Simulation summary

AsIn4P3 [No. 24] | GGA-PBEsol | K0 64 GPa
Si4C [R-3m], (11-20) surface, 5.2 Å film | GGA-PBEsol | E_surf 1.04 J/m²
AlFe3 [No. 225], Fe-site vanadium (next to 4 Al and 4 Fe), sublattice concentration 1/24 | r²SCAN (remark: doubtful: it includes the strain energy of another functional's geometry) | energy of substitution 0.15 eV
TlAlF4 [C2/c], neutral Al vacancy, 24-atom cell | r2SCAN+rVV10 | theoretical largest gap near EF 3.691 eV | theoretical gap between the highest occupied and lowest unoccupied levels 0.000 eV
MgPt6Ti [No. 123], neutral missing Ti atom (v_Ti), supercell size: 32 atoms | r²SCAN | near-Fermi-level density of states (DOS, window half-width ≈ 0.4 eV) 0.703 states/eV per atom
InK2O4Tl [No. 10], In-site Ga (Ga_In), sublattice concentration 1/4 | SevenNet-l3i5+D3(BJ) (machine-learned potential) | energy of substitution 0.01 eV
6H-SZn | RS-DDH | theoretical largest gap near EF 3.530 eV | theoretical gap between the highest occupied and lowest unoccupied levels 3.530 eV; vs measured: band gap = 3.84 eV (6H)
ilmenite-type ZnTiO3 [R-3] | PBEsol+U | V/N 10.2 Å³/atom
SbSeCl [R-3m], Ge substituting for Sb, 1 in 8 | rVV10 (remark: doubtful) | total magnetization of the cell 0.344 μ_B | highest spin moment of any atom 0.048 μ_B
scheelite-type MoO4Sr, Mo-site Zn (Zn_Mo), sublattice concentration 1/8 | SOGGA | total magnetization of the cell 4 μ_B | highest spin moment of any atom 0.690 μ_B
CaO4Ti2 [No. 63], Ca-site Y (Y_Ca), sublattice concentration 1/6 | r2SCAN+D3(BJ)-ATM+SOC | near-Fermi-level density of states (DOS, window half-width ≈ 0.4 eV) 0.433 states/eV per atom
InIrO4 [No. 13], neutral In antisite on the Ir site (In_Ir), 24-atom supercell, referenced to the pure elements | HSE (remark: doubtful: it includes the strain energy of another functional's geometry) | formation energy -0.99 eV
BeHg5Te6 [No. 8], Hg-site Ga (Ga_Hg) (site 1 of 3), sublattice concentration 1/15 | PET-OMat-S+D3(BJ) (machine-learned potential) | energy of substitution -0.31 eV
Ba2MoWO6 [Fm-3m] | WC (remark: doubtful: it includes the strain energy of another functional's geometry) | E_mix (ref. BaMoO3 and BaWO3, both Pm-3m) -6.459 meV/atom
MgSnSr [No. 62], (100)-oriented surface, 4.0 Å slab | r²SCAN | mean distance to the closest neighbouring atom 3.150 Å | film thickness (nucleus to nucleus) 2.614 Å | shortest nearest-neighbor distance 2.996 Å
Li6AgPdGa4Al6 [P-62m] | r2SCAN+rVV10 | near-Fermi-level density of states (DOS, window half-width ≈ 0.4 eV) 0.269 states/eV per atom | E_mix (ref. Li3PdGa2Al3 and Li3AgGa2Al3, both P-62m) 0.545 meV/atom
In4Ga3As2Sb5 [P1], neutral As vacancy (next to 4 Ga and 2 In), 28-atom cell, from the pure elements | GGA-PBEsol | formation energy 0.62 eV
GeMnSc [No. 129] | LDA | net magnetic moment μ 0.67 μB/atom
F6MoSr [No. 149], Sr-site Ba (Ba_Sr), sublattice concentration 1/6 | LC-ωPBE (remark: doubtful) | theoretical largest gap near EF 8.642 eV
BaCeN2 [No. 194], neutral Cu interstitial defect (Cu_i), supercell size: 32 atoms | TASK | theoretical largest gap near EF 1.510 eV | theoretical gap between the highest occupied and lowest unoccupied levels 0.000 eV
S6Sn2Zr [No. 162], S-site N (N_S), sublattice concentration 1/18 | HSE06+D3(BJ) | theoretical largest gap near EF 1.362 eV | theoretical gap between the highest occupied and lowest unoccupied levels 0.000 eV
CaMn2Bi2 [P21/m], (010) surface, 8.1 Å film | GGA-PBEsol (remark: not the ground state) | mean distance to the closest neighbouring atom 2.739 Å | film thickness (nucleus to nucleus) 6.384 Å | shortest nearest-neighbor distance 2.573 Å
HfSi6TaZr [No. 3], Ta-site Nb (Nb_Ta), sublattice concentration 1/4 | r²SCAN | cell parameter a 4.881 Å | unit-cell edge length b 6.757 Å | unit-cell edge length c 4.907 Å | mean distance between the dopant and its 10 nearest neighbours 2.760 Å | atomic volume change ΔΩ/Ω0 0.145 %
Br3KTl2 [No. 71], (010)-oriented surface, 6.5 Å slab | r²SCAN | E_surf 0.10 J/m²